Crystal  Space group  System  Theory  Remark  Result
SnInMg2Sr  I4mm  +1.8% shear deformation between [110] and [001]  MS1  -  density of electronic states g(E) within roughly 0.2 eV on either side of the Fermi level 0.257 states/eV per atom; elastic strain energy 0.928 meV per atom; σ_shear 0.569 GPa
B3GaP4  P3m1  -  WC  -  density of electronic states g(E) within roughly 0.2 eV on either side of the Fermi level 0.087 states/eV per atom
ZrN  P-62m  -  PBEsol  -  density of electronic states g(E) within roughly 0.2 eV on either side of the Fermi level 0.701 states/eV per atom
Nb3TiC4  Pm-3m  in the Nb3CrC4 lattice  r2SCAN+SOC  -  density of electronic states g(E) within roughly 0.2 eV on either side of the Fermi level 0.315 states/eV per atom
LaBa3O4  I4/mmm  -  HSE12s+SOC  -  density of electronic states g(E) within roughly 0.2 eV on either side of the Fermi level 0.199 states/eV per atom
ScP2  P6/mmm  -  r²SCAN  -  density of electronic states g(E) within roughly 0.2 eV on either side of the Fermi level 0.426 states/eV per atom; mean Fermi velocity ⟨v_F⟩ 8.787 10⁵ m/s
AuYGe  P63mc  -  BEEF-vdW  -  density of electronic states g(E) within roughly 0.2 eV on either side of the Fermi level 0.216 states/eV per atom
Cu2Eu2SiGe  P-6m2  -  HSE06  doubtful: it relaxed to a cell whose proportions differ from the given one's by over 8%  density of electronic states g(E) within roughly 0.2 eV on either side of the Fermi level 0.488 states/eV per atom; electron spin polarization in an energy window around E_F 9.93 %; G_VRH 29.05 GPa; Young's modulus (Voigt–Reuss–Hill average) 74.46 GPa; C11 107.8 GPa; C12 59.44 GPa
NiPtIr2  Pmmm  -  vdW-DF-C09  -  density of electronic states g(E) within roughly 0.2 eV on either side of the Fermi level 1.290 states/eV per atom; mean Fermi velocity ⟨v_F⟩ 3.021 10⁵ m/s
Au5Ag  P4/mmm  -  WC  doubtful  density of electronic states g(E) within roughly 0.2 eV on either side of the Fermi level 0.256 states/eV per atom
YZnP  P-6m2  -  optPBE-vdW  -  density of electronic states g(E) within roughly 0.2 eV on either side of the Fermi level 0.152 states/eV per atom; mean Fermi velocity ⟨v_F⟩ 4.576 10⁵ m/s; Drude ħω_p (rms average over x, y and z) 2.166 eV; intraband plasma energy for polarisation parallel to the basal plane 2.166 eV; bare c-axis plasma frequency ω_p,c 2.166 eV; direction-averaged ρλ 64.98 10⁻¹⁶ Ω m²
CdLa2Si2  Immm  -  r2SCAN+rVV10  -  density of electronic states g(E) within roughly 0.2 eV on either side of the Fermi level 0.848 states/eV per atom
RhSn  P63/mmc  -  SG4  -  density of electronic states g(E) within roughly 0.2 eV on either side of the Fermi level 0.375 states/eV per atom; mean Fermi velocity ⟨v_F⟩ 7.775 10⁵ m/s
ordered TaSi0.5Ge1.5  C2  -  vdW-DF3-opt2  -  density of electronic states g(E) within roughly 0.2 eV on either side of the Fermi level 0.309 states/eV per atom
GaHg3Sr  I4mm  -  LDA  -  density of electronic states g(E) within roughly 0.2 eV on either side of the Fermi level 0.438 states/eV per atom
Heusler LiAg2In  Fm-3m  -  r2SCAN+SOC  -  density of electronic states g(E) within roughly 0.2 eV on either side of the Fermi level 0.267 states/eV per atom; mean Fermi velocity ⟨v_F⟩ 13.02 10⁵ m/s
NiAs-type IrSb  -  -  LDA  -  density of electronic states g(E) within roughly 0.2 eV on either side of the Fermi level 0.495 states/eV per atom; mean Fermi velocity ⟨v_F⟩ 7.172 10⁵ m/s
Sc3C2  R-3m  in the Sc3N2 lattice  r²SCAN  -  density of electronic states g(E) within roughly 0.2 eV on either side of the Fermi level 0.413 states/eV per atom
BiTiS2  P-6m2  +3.6% shear deformation between [11-20] and [0001]  PBEsol  -  density of electronic states g(E) within roughly 0.2 eV on either side of the Fermi level 0.660 states/eV per atom; electron spin polarization in an energy window around E_F -3.57 %; highest spin moment of any atom 0.248 μ_B; elastic strain energy 0.509 meV per atom; σ_shear 0.235 GPa
Fe2Ca2OS2F2  I4/mmm  -  PBEsol  -  density of electronic states g(E) within roughly 0.2 eV on either side of the Fermi level 0.494 states/eV per atom; electron spin polarization in an energy window around E_F -33.07 %; highest spin moment of any atom 2.574 μ_B
SnInAu  P42/mmc  -  r2SCAN+D3(BJ)+SOC  -  density of electronic states g(E) within roughly 0.2 eV on either side of the Fermi level 0.310 states/eV per atom
HfSb2  P4/nmm  +4.5% shear deformation between [110] and [001]  r²SCAN  -  density of electronic states g(E) within roughly 0.2 eV on either side of the Fermi level 0.324 states/eV per atom; elastic strain energy 3.742 meV per atom; σ_shear 1.181 GPa
SnHfS2Te2  P3m1  -  r2SCAN+rVV10  -  density of electronic states g(E) within roughly 0.2 eV on either side of the Fermi level 0.446 states/eV per atom; C11 58.48 GPa; C12 52.68 GPa; C13 16.09 GPa; C33 29.41 GPa; C44 -31.48 GPa
CrPbF6  R-3  in the PbMoF6 lattice  optB86b-vdW  -  density of electronic states g(E) within roughly 0.2 eV on either side of the Fermi level 0.995 states/eV per atom; electron spin polarization in an energy window around E_F 100 %; highest spin moment of any atom 1.895 μ_B